At the DFT (LDA) level, a neutral N interstitial in NbW2C2N [P3m1] (24-atom cell, from the pure elements) (remark: doubtful) shows a formation enthalpy of 3.0 eV.
According to DFT (PBE), a neutral palladium vacancy defect in PdSSe [Pca2_1] (24-atom cell, μ_i = μ_i(pure element)) (remark: doubtful: it includes the strain energy of another functional's geometry) has a formation enthalpy of 1.3 eV.
According to DFT (LDA), a neutral native hafnium interstitial in lithium hexafluorohafnate [P-31m] (27-atom cell, μ_i = μ_i(pure element)) (remark: doubtful: it includes the strain energy of another functional's geometry) has a formation enthalpy of 4.0 eV.
According to WC, neutral carbon at an interstitial site in 3C-silver (27-atom cell, μ_i = μ_i(pure element)) (remark: doubtful: it includes the strain energy of another functional's geometry) has a formation enthalpy of 3.9 eV.
At the DFT (PBE) level, a neutral oxygen vacancy defect (4-fold site) in monoclinic hafnium oxide [P2_1/c] (in the hafnium-rich limit, using a cell of 24 atoms) shows a formation enthalpy of 1.0 eV.
At the DFT (PBE) level, a neutral In-on-Al antisite (site 3 of 3) in InAl3As4 [R3m] (32-atom cell, from the pure elements) (remark: doubtful) shows a formation enthalpy of 0.6 eV.
At the DFT (PBEsol) level, a neutral oxygen vacancy defect (site 3 of 3) in GeO6Si2 [C2] (54-atom cell, μ_i = μ_i(pure element)) (remark: doubtful: it includes the strain energy of another functional's geometry) shows a formation enthalpy of 5.3 eV.
According to revPBE+D3(BJ), a neutral selenium vacancy defect (site 2 of 4) in In2SSe [P1] (32-atom cell, μ_i = μ_i(pure element)) (remark: doubtful: it includes the strain energy of another functional's geometry) has a formation enthalpy of 2.2 eV.
According to DFT (PBEsol), a neutral gold vacancy defect in AuPt [P4/mmm] (in the platinum-rich limit, using a cell of 32 atoms) has a formation enthalpy of 1.4 eV.
According to PW91, a neutral tellurium vacancy defect in a sheet of HfSTe (biaxial strain ε_∥ = +2.4%, cell size 36 atoms, pure-element references) (remark: doubtful: it includes the strain energy of another functional's geometry) has a formation enthalpy of 2.2 eV.
According to DFT (PBE), a neutral O vacancy (next to 1 Ga, 2 In and 1 Zn) in InGaZnO4 [Imma] (28-atom cell, from the pure elements) (remark: doubtful: it includes the strain energy of another functional's geometry) has a formation enthalpy of 3.8 eV.
At the BLYP level, neutral lithium at an interstitial site in cesium hexachloroplatinate [Fm-3m] (36-atom cell, μ_i = μ_i(pure element)) (remark: doubtful: it includes the strain energy of another functional's geometry) shows a formation enthalpy of -1.6 eV.
At the SevenNet-l3i5+D3(BJ) (machine-learned potential) level, a neutral oxygen vacancy defect (next to 2 Cd and 4 Mg) in CdMg2O4Zn [P4/mmm] (32-atom cell, μ_i = μ_i(pure element)) shows a formation enthalpy of 4.2 eV.
According to DFT (PBE), a neutral copper antisite on the aluminum site (next to 12 Al) in Al7Cu [Cmmm] (in the copper-rich limit, using a cell of 32 atoms) has a formation enthalpy of -0.1 eV.
According to SevenNet-l3i5 (machine-learned potential), a neutral indium vacancy defect (site 1 of 5) in As5GaIn5Sb [P3m1] (48-atom cell, μ_i = μ_i(pure element)) has a formation enthalpy of 1.5 eV.
According to DFT (PBE), a neutral H interstitial in SiGe7 [P-43m] (64-atom cell, Ge-rich) (remark: doubtful) has a formation enthalpy of 1.1 eV.
According to AM05, a neutral tin vacancy defect in Si7Sn [P-43m] (in the silicon-rich limit, using a cell of 32 atoms) (remark: doubtful: it includes the strain energy of another functional's geometry) has a formation enthalpy of 4.1 eV.
According to DFT (LDA), neutral argon at an interstitial site in BC8 germanium (32-atom cell, μ_i = μ_i(pure element)) (remark: doubtful: it includes the strain energy of another functional's geometry) has a formation enthalpy of 3.0 eV.
According to DFT (PBE), a neutral oxygen vacancy defect in rock-salt strontium oxide (in the oxygen-rich limit, using a cell of 32 atoms) has a formation enthalpy of 6.4 eV.
According to r²SCAN+rVV10, a neutral Ge vacancy (site 3 of 4) in Sn3SiGe4 [P3m1] (32-atom cell, from the pure elements) (remark: doubtful: it includes the strain energy of another functional's geometry) has a formation enthalpy of 2.0 eV.
At the DFT (r2SCAN) level, a neutral C interstitial in ReRuB4 [P-6m2] (24-atom cell, from the pure elements) shows a formation enthalpy of 5.5 eV.
According to DFT (PBEsol), a neutral Ge vacancy (site 2 of 2) in Ge2STe [Cm] (under -2% of biaxial strain in the (100) plane ({0001} on the underlying hexagonal axes), 36-atom cell, from the pure elements) has a formation enthalpy of 0.6 eV.
At the MACE-MPA-0+D3(BJ) (machine-learned potential) level, a neutral gallium antisite on the arsenic site in CuAu-I AlAs2Ga (32-atom cell, μ_i = μ_i(pure element)) shows a formation enthalpy of 1.8 eV.
At the RPBE level, a neutral native lithium interstitial in Li2Si [R-3m] (in the silicon-rich limit, using a cell of 24 atoms) shows a formation enthalpy of -0.3 eV.